Task: estimate the r2SCAN result for rhombohedral Al₃Ni₂ [R3̄m].
Answer: atomic volume 13.3 A^3/atom

Q: What does PBEsol give for alpha-ditantalum carbide?
A: The unit cell dimension a is 3.098 Å, the unit cell dimension c is 4.924 Å, the density is 15.17 g/cm3, the mean nearest-neighbour (NN) spacing is 2.180 Å, the distance from carbon to the closest atom in its first coordination shell is 2.180 Å and the maximum distance from C to its first-shell neighbors is 2.180 Å.
Experimentally, it has a = 3.091 Å (α, hexagonal) and a density of 15.2 g/cm³.

Task: estimate the PBEsol result for monoclinic Bi₂Ge₂Te₅ [Cm] (+1% (100) biaxial strain).
Answer: atomic volume 33.1 A^3/atom

Q: What does WC give for tetragonal HfO₆RuSn₂ [P4/mmm]?
A: The computed band-gap energy is 0.00 eV.